## Si₀.₅Ge₀.₅(100)-(2×1), with one H on each dimer atom, after replacing 1.6 H per nm² by I, reaction H(surface) + HI(g) → I(surface) + H2(g), periodic surface cell, 1.23 nm² in area
HSE06//r2SCAN+rVV10 results
remark: r2SCAN+rVV10 missed its lab check on metals; one random arrangement of the alloy
mean ΔE_rxn from zero up to this coverage: -0.78 eV
coverage-averaged reaction energy, 0.8 nm⁻² → this coverage: -0.77 eV

## initially bare monoclinic HfO2(-111), after replacing 3.1 O per nm² by S, reaction O(surface) + 1/2 S2(g) → S(surface) + 1/2 O2(g), 1.31 nm² cell
RPBE//r2SCAN+rVV10 results
remark: not checked against measurements
mean ΔE_rxn from zero up to this coverage: 1.62 eV